Calculated properties

Compound; System; Theory; Remark; ¹⁷O NMR quadrupolar coupling parameter C_Q [MHz]
amorphous form of InGaZnO4; "O atom (bonded to 2 Ga and 2 Zn; to 2 Ga and 1 Zn without the defect; 3.10 Å from the defect) at an O vacancy holding two H (charge +2; as one H on metal and a hydroxyl; the missing O was bonded to 1 In, 1 Ga and 1 Zn; nearest metals Zn at 1.9 Å, Ga at 2.0 Å, In at 2.5 Å, Ga at 2.7 Å and Ga at 3.1 Å)"; HSE06 on r2SCAN geometries; "such values missed their lab check; a learned potential made the glass"; 2.26